With r2SCAN, we obtain for Ti2V2W2Zn [I4/mmm] a magnetic moment per atom of 0.0 μB/atom. Calculations on Ba3ReN4H [I4/mcm] with r2SCAN yield a magnetic moment per atom of 0.0 μB/atom. With PBEsol, we obtain for tetragonal AgCu$_{4}$CdSn$_{2}$Te$_{4}$Se$_{4}$ [P$\bar{4}$2m] a magnetic moment per atom of 0.0 μB/atom. With r2SCAN, we obtain for trigonal rubidium barium tin iodide Rb$_{12}$BaSn$_{5}$I$_{12}$ [P3m1] a magnetic moment per atom of 0.0 μB/atom. With r2SCAN, we obtain for triclinic TlW$_{2}$SbO$_{8}$ [P$\bar{1}$] a magnetic moment per atom of 0.0 μB/atom. Calculations on monoclinic Na$_{2}$Cr$_{3}$Hf$_{4}$Si$_{3}$O$_{24}$ [C2] with r2SCAN yield a magnetic moment per atom of 0.0 μB/atom. With r2SCAN, we obtain for NaSr3Bi3WO12 [P1] a magnetic moment per atom of 0.0 μB/atom. With r2SCAN, we obtain for hexagonal zirconium tantalum nitride Zr$_{7}$TaN$_{8}$ [P$\bar{6}$m2] a magnetic moment per atom of 0.0 μB/atom. Calculations on trigonal KHg$_{2}$NbMo$_{2}$Te$_{3}$Se$_{3}$ [P31m] with r2SCAN+rVV10 yield a magnetic moment per atom of 0.0 μB/atom. With r2SCAN, we obtain for cubic beryllium aluminum thorium oxide Be$_{3}$Al$_{2}$Th$_{3}$O$_{12}$ [Ia$\bar{3}$d] a magnetic moment per atom of 0.0 μB/atom. Calculations on cubic Ba$_{4}$CaSb$_{3}$O$_{12}$ [Im$\bar{3}$m] with r2SCAN yield a magnetic moment per atom of 0.0 μB/atom. With r2SCAN, we obtain for monoclinic Ti$_{3}$Pt$_{3}$GaGeSi [Cm] a magnetic moment per atom of 0.0 μB/atom.